ScVGe in I4/mmm, (001) slab / r2SCAN meta-GGA (remark: on (001), next to Sc) / r2SCAN energy of H2 fragments coadsorbed on neighboring sites: 0.32 eV
Pd8C in Fm-3m / r2SCAN meta-GGA / ρ: 11.23 g/cm^3 / cohesive energy (E_coh): 4.43 eV per atom / electronic DOS g(E_F): 0.613 per eV per atom